With r²SCAN, we obtain for Bi_La in hexagonal La2O3 (net charge 0 e) (remark: such values missed their lab check, which had only other elements) an initial-state EB(defective) − EB(pristine) for La 3d, averaged over 3 atoms 3.8 Å from the defect center of 0.04 eV, an initial-state La 3d core-level binding-energy shift relative to the perfect crystal (single atom 3.9 Å from the defect center, lower value of the 2 inequivalent sites at that distance) of 0.02 eV and a mean La 3d BE shift vs. defect-free bulk in the initial-state approximation (3 atoms 3.9 Å from the defect centre, higher-valued of 2 groups at this distance) of 0.10 eV.